With PET-OMat-S (machine-learned potential), we obtain for ordered Ba0.5Sr0.5HfO3 (No. 123) (biaxially strained by +1.5% in the (001) plane) an E_strain of 7.034 meV atom⁻¹ and an average in-plane stress (tensile positive) of 5.014 GPa. With GFN1-xTB (tight binding), we obtain for VTiCN (No. 123) (uniaxial strain ε = +1% along [001]) an E_strain of 1.085 meV atom⁻¹ and an applied uniaxial stress (σ > 0 for tension) of 3.383 GPa.